DFT results

alpha-SnSe in Pnma, interstitial Sn by r2SCAN+rVV10 with HSE06 band edges (remark: further charges may be stable) → charge-state transition level (4+/3+) referenced to the VBM 0.07 eV, charge-state transition level (4+/3+) under the CBM 0.97 eV, charge-state transition level (3+/2+) referenced to the VBM 0.18 eV, charge-state transition level (3+/2+) under the CBM 0.87 eV, charge-state transition level (2+/0) referenced to the VBM 0.59 eV, charge-state transition level (2+/0) under the CBM 0.45 eV